Calculated properties

S substituting for Si at the coincidence interface of tetragonal MoSi2(110) with bilayer graphene, a single solute atom per 0.71 nm², 4:13 in-plane cell ratio, misoriented by 13.9°, graphene strained 2.1%/1.8% by RPBE+D4 (remark: not checked against measurements; an idealized interface, with no sites tried inside the graphene; its dispersion energy is unsure; its electronic state is unsure; the solute relaxes over 1 Å off that site) => impurity segregation energy at the most favourable site with respect to a substitutional lattice site in bulk MoSi2 (negative = exothermic) -1.41 eV